DFT (r2SCAN) predicts that hexagonal CuYGe in P6_3/mmc, hexagonal has a free-carrier plasma frequency of 2.65 eV, a root mean square (RMS) electron velocity on the Fermi surface of 3.89 ×10⁵ m/s, a resistivity–mean free path product (ρλ) of 34.7 ×10⁻¹⁶ Ω m², a lowest free-carrier plasma energy of 1.75 eV, an ω_p,max of 3.00 eV and a resistivity–mean free path product along the best axis of 28.1 ×10⁻¹⁶ Ω m².
r2SCAN+rVV10 gives CsUSeS in R3m a free-carrier plasma frequency of 0.81 eV, a root mean square (RMS) electron velocity on the Fermi surface of 2.90 ×10⁵ m/s, a resistivity–mean free path product (ρλ) of 246 ×10⁻¹⁶ Ω m², a lowest free-carrier plasma energy of 0.28 eV, an ω_p,max of 0.97 eV and a resistivity–mean free path product along the best axis of 172 ×10⁻¹⁶ Ω m².
DFT (r2SCAN) gives cubic Y4SiSe3 in Pm-3m, cubic a free-carrier plasma frequency of 4.34 eV, a root mean square (RMS) electron velocity on the Fermi surface of 7.48 ×10⁵ m/s and a resistivity–mean free path product (ρλ) of 19.9 ×10⁻¹⁶ Ω m².
DFT (r2SCAN) gives tetragonal Fe4CaGe6 in I-42m, tetragonal a free-carrier plasma frequency of 0.85 eV, a root mean square (RMS) electron velocity on the Fermi surface of 1.02 ×10⁵ m/s, a resistivity–mean free path product (ρλ) of 84.1 ×10⁻¹⁶ Ω m², a lowest free-carrier plasma energy of 0.74 eV, an ω_p,max of 0.90 eV and a resistivity–mean free path product along the best axis of 74.0 ×10⁻¹⁶ Ω m².
DFT (r2SCAN) predicts that tetragonal AlNi5Si in P4/mmm, tetragonal has a free-carrier plasma frequency of 3.87 eV, a root mean square (RMS) electron velocity on the Fermi surface of 3.18 ×10⁵ m/s, a resistivity–mean free path product (ρλ) of 12.7 ×10⁻¹⁶ Ω m², a lowest free-carrier plasma energy of 3.73 eV, an ω_p,max of 4.14 eV and a resistivity–mean free path product along the best axis of 11.0 ×10⁻¹⁶ Ω m².
DFT (r2SCAN) predicts that Pd2Cu3Ag in P4/mmm has a free-carrier plasma frequency of 5.90 eV, a root mean square (RMS) electron velocity on the Fermi surface of 9.03 ×10⁵ m/s and a resistivity–mean free path product (ρλ) of 13.2 ×10⁻¹⁶ Ω m².
DFT (r2SCAN) predicts that tetragonal CuMg3Sc4 in P4/mmm, tetragonal has a free-carrier plasma frequency of 3.62 eV, a root mean square (RMS) electron velocity on the Fermi surface of 3.86 ×10⁵ m/s, a resistivity–mean free path product (ρλ) of 15.8 ×10⁻¹⁶ Ω m², a lowest free-carrier plasma energy of 2.33 eV, an ω_p,max of 4.11 eV and a resistivity–mean free path product along the best axis of 12.9 ×10⁻¹⁶ Ω m².
DFT (r2SCAN) predicts that tetragonal Pd4RuY5 in P4/mmm, tetragonal has a free-carrier plasma frequency of 4.96 eV, a root mean square (RMS) electron velocity on the Fermi surface of 6.52 ×10⁵ m/s, a resistivity–mean free path product (ρλ) of 13.9 ×10⁻¹⁶ Ω m², a lowest free-carrier plasma energy of 4.95 eV, an ω_p,max of 4.97 eV and a resistivity–mean free path product along the best axis of 13.5 ×10⁻¹⁶ Ω m².
DFT (r2SCAN) gives ScRu2Si2 in I4/mmm a free-carrier plasma frequency of 4.60 eV, a root mean square (RMS) electron velocity on the Fermi surface of 5.22 ×10⁵ m/s, a resistivity–mean free path product (ρλ) of 12.7 ×10⁻¹⁶ Ω m², a lowest free-carrier plasma energy of 4.26 eV, an ω_p,max of 5.21 eV and a resistivity–mean free path product along the best axis of 9.73 ×10⁻¹⁶ Ω m².
DFT (r2SCAN) gives monoclinic Pd4Co3 in C2/m, monoclinic a free-carrier plasma frequency of 5.29 eV, a root mean square (RMS) electron velocity on the Fermi surface of 4.61 ×10⁵ m/s, a resistivity–mean free path product (ρλ) of 10.7 ×10⁻¹⁶ Ω m², a lowest free-carrier plasma energy of 4.99 eV, an ω_p,max of 5.79 eV and a resistivity–mean free path product along the best axis of 9.10 ×10⁻¹⁶ Ω m².
DFT (r2SCAN) predicts that HfPd3 in R-3m has a free-carrier plasma frequency of 3.14 eV, a root mean square (RMS) electron velocity on the Fermi surface of 4.58 ×10⁵ m/s, a resistivity–mean free path product (ρλ) of 28.2 ×10⁻¹⁶ Ω m², a lowest free-carrier plasma energy of 2.97 eV, an ω_p,max of 3.45 eV and a resistivity–mean free path product along the best axis of 20.4 ×10⁻¹⁶ Ω m².
DFT (r2SCAN) predicts that tetragonal PtRh2Ru in I-4m2, tetragonal has a free-carrier plasma frequency of 7.59 eV, a root mean square (RMS) electron velocity on the Fermi surface of 5.09 ×10⁵ m/s, a resistivity–mean free path product (ρλ) of 4.71 ×10⁻¹⁶ Ω m², a lowest free-carrier plasma energy of 6.88 eV, an ω_p,max of 7.92 eV and a resistivity–mean free path product along the best axis of 4.40 ×10⁻¹⁶ Ω m².